rVV10 gives C6H18Cr2N12 (R-3) (-0.8% uniaxial strain parallel to [1-100]) an average volume per atom of 10.1 Å3/atom.
GGA-PBEsol predicts that ScBiRu2O6 (C2/m) has an average volume per atom of 11.5 Å3/atom.